Computed values

- a-Al0.5Si0.34B0.16O1.67: r²SCAN+rVV10 (remark: a learned potential made the glass; this method failed its lab check; its conductivities tend to be low) κAF at 600 K 1.13 W/m·K